Computed values

Formula, Space group, Case, Functional, Result
β-Zn2P2O7, -, -, PBEsol+SOC, calculated bandgap 3.76 eV
orthorhombic Al3In2MgY3La3, Imm2, -, DFT-r2SCAN, cell volume per atom 27.2 A^3/atom
rhombohedral Al2CO, R-3m, -, DFT-PBEsol, calculated bandgap 0.61 eV
monoclinic Mg2SeS3, Pm, -, DFT-HSE06, calculated bandgap 1.67 eV
tetragonal ThCs2Br5I, I4mm, -0.8% uniaxial strain along [100], DFT-HSE06, cell volume per atom 43.9 A^3/atom
FrBrCl, C2/m, -, PET-MAD-S 1.6+D3(BJ) (machine-learned potential), formation energy per atom -1.71 eV per atom
rhombohedral GaIr3YGd, R3m, at 12 GPa, DFT-r2SCAN, N(E) within ~0.2 eV of EF 0.492 states/eV per atom; degree of spin polarisation around EF 2.27 %; largest atomic spin magnetic moment 7.093 Bohr magnetons
tetragonal Ir6RuTi, P4/mmm, -, MACE-MPA-0 (machine-learned potential), G_Hill 194.9 GPa; Young's modulus (Voigt–Reuss–Hill average) 494.9 GPa; c11 644.2 GPa; c12 193.2 GPa; c13 243.7 GPa; c33 571.9 GPa